| crystal | space group | case | functional | result |
|---|---|---|---|---|
| orthorhombic Hf4Nb4AlIn intermetallic | Cmmm | - | DFT-r2SCAN | lowest zone-center optical phonon frequency (negative if imaginary) 68.59 cm-1 |
| cubic InNiSn intermetallic | F-43m | - | PET-OMat-S (machine-learned potential) | lowest zone-center optical phonon frequency (negative if imaginary) 133.2 cm-1 |
| GaGeP | P3m1 | +1.5% shear strain between [0001] and [11-20] | Hartree-Fock+SOC | lowest zone-center optical phonon frequency (negative if imaginary) 82.03 cm-1 |
| tetragonal SrAg2SnSi (strontium silver tin silicide) | I4mm | - | DFT-PBEsol | lowest zone-center optical phonon frequency (negative if imaginary) 47.39 cm-1; basal-plane resistivity due to electron-phonon scattering at room temperature 15.04 uOhm cm; phonon contribution to the c-axis resistivity at room temperature 8.844 uOhm cm; electron-phonon coupling strength λ 0.307; mean free path l_e of conduction electrons at room temperature 12.74 nm |
| tetragonal Zr2Ni2AlSb (zirconium nickel aluminum antimonide) | I-42d | - | DFT-PBEsol | lowest zone-center optical phonon frequency (negative if imaginary) 105.4 cm-1 |
| ZrV3Ru4 | P4/mmm | - | DFT-PBEsol | lowest zone-center optical phonon frequency (negative if imaginary) 120.3 cm-1 |
| tetragonal Ni2CuZn4 intermetallic | I4/mmm | - | DFT-PBEsol | lowest zone-center optical phonon frequency (negative if imaginary) 38.01 cm-1; basal-plane resistivity due to electron-phonon scattering at room temperature 8.679 uOhm cm; phonon contribution to the c-axis resistivity at room temperature 16.58 uOhm cm; electron-phonon coupling strength λ 0.286; mean free path l_e of conduction electrons at room temperature 11.24 nm |
| tetragonal CuHg2GaSe4 (copper mercury gallium selenide) | I-42m | - | DFT-r2SCAN | lowest zone-center optical phonon frequency (negative if imaginary) 32.02 cm-1 |
| coloradoite (mercury telluride) | - | -3% biaxial strain parallel to (001) | Stillinger-Weber (force field) | lowest zone-center optical phonon frequency (negative if imaginary) 172.2 cm-1 |
| CoSe | P63/mmc | - | DFT-r2SCAN | lowest zone-center optical phonon frequency (negative if imaginary) 104.0 cm-1 |
| monoclinic AlSiTe3 | C2/m | - | DFT (LDA) | lowest zone-center optical phonon frequency (negative if imaginary) 66.46 cm-1 |
| TaTiW6 | P4/mmm | - | MACE-MPA-0 (machine-learned potential) | lowest zone-center optical phonon frequency (negative if imaginary) 127.4 cm-1 |
| tetragonal Co2PtPdSi2 (cobalt platinum palladium silicide) | P4mm | under uniaxial strain of +1.5% in the [110] direction | DFT-PBEsol | lowest zone-center optical phonon frequency (negative if imaginary) 94.20 cm-1 |
| MoFeCoSi | F-43m | - | DFT-r2SCAN | lowest zone-center optical phonon frequency (negative if imaginary) 223.4 cm-1 |
| tetragonal TiCoPtGa intermetallic | I-4m2 | under 2 GPa | DFT-PBEsol | lowest zone-center optical phonon frequency (negative if imaginary) 133.2 cm-1 |
| orthorhombic CH3Cl | Cmc21 | under 1.5 GPa | PET-OMat-S+D3(BJ) (machine-learned potential) | lowest zone-center optical phonon frequency (negative if imaginary) 75.53 cm-1 |